Na₂LaSbTe₄ (P2/m) by DFT-PBEsol (remark: doubtful) => mean high-frequency relative permittivity 10.78, n_∞ (orientational average) 3.284
K₆H₄ClF (C2/m) by DFT-PBEsol => mean high-frequency relative permittivity 2.608, n_∞ (orientational average) 1.615